First-principles data

Compound; Case; Functional; Remark; ¹⁷O quadrupolar coupling constant C_Q [MHz]
a-InGaZnO₄ (low density, 4.75 g/cc); "O atom (bonded to 1 In, 1 Ga and 1 Zn; to 2 In, 1 Ga and 1 Zn without the defect; 3.86 Å from the defect) at an O vacancy holding two H (charge +2; as one H on metal and a hydroxyl; the missing O was bonded to 2 In and 1 Zn; nearest metals In at 2.0 Å, Zn at 2.5 Å, Zn at 2.8 Å, Zn at 3.7 Å and Ga at 4.0 Å)"; HSE06 on r²SCAN geometries; "such values missed their lab check; a learned potential made the glass; includes a lasting rearrangement of the glass"; 5.10